Computed values

PET-OMAD-S+D3(BJ) (machine-learned potential) run on AlBNAs [R3m] finished: elastic constant C44 = 65.62 GPa, Poisson's ratio (Hill average) = 0.257, longitudinal speed of sound in a polycrystal = 7.946 km/s, transverse speed of sound in a polycrystal = 4.544 km/s, elastic Debye temperature = 654.9 K
PBEsol run on B1 BaTe finished: elastic constant C44 = 11.03 GPa, Poisson's ratio (Hill average) = 0.266, longitudinal speed of sound in a polycrystal = 3.270 km/s, transverse speed of sound in a polycrystal = 1.846 km/s, elastic Debye temperature = 176.0 K
PBEsol run on zinc blende AlP [F-43m], external pressure of 6 GPa finished: elastic constant C44 = 60.37 GPa, Poisson's ratio (Hill average) = 0.321, longitudinal speed of sound in a polycrystal = 8.258 km/s, transverse speed of sound in a polycrystal = 4.242 km/s, elastic Debye temperature = 528.0 K; vs experiment: AlP (F-43m) at ambient pressure: Debye temperature = 687 K (300 K)
LDA run on B2 LaCd, external pressure of 2 GPa finished: elastic constant C44 = 40.92 GPa, Poisson's ratio (Hill average) = 0.372
PBEsol run on PdIn [Pm-3m] finished: elastic constant C44 = 56.88 GPa, Poisson's ratio (Hill average) = 0.387, longitudinal speed of sound in a polycrystal = 4.130 km/s, transverse speed of sound in a polycrystal = 1.773 km/s, elastic Debye temperature = 231.8 K
r2SCAN run on AgCuAl [F-43m] finished: elastic constant C44 = 7.52 GPa, Drude plasma energy (mean over directions) = 9.317 eV, resistivity times mean free path, ρλ (mean over directions) = 7.046 10⁻¹⁶ Ω m², Poisson's ratio (Hill average) = 0.455, longitudinal speed of sound in a polycrystal = 4.078 km/s, transverse speed of sound in a polycrystal = 1.177 km/s
PET-OMAD-S (machine-learned potential) run on LiBaAs [P63/mmc] finished: elastic constant C44 = 29.15 GPa, Poisson's ratio (Hill average) = 0.213, longitudinal speed of sound in a polycrystal = 3.937 km/s, transverse speed of sound in a polycrystal = 2.378 km/s, elastic Debye temperature = 262.7 K
PET-OMAD-S (machine-learned potential) run on EuGe2-type SrGe2 finished: elastic constant C44 = 39.49 GPa, Poisson's ratio (Hill average) = 0.266, longitudinal speed of sound in a polycrystal = 3.962 km/s, transverse speed of sound in a polycrystal = 2.237 km/s, elastic Debye temperature = 254.4 K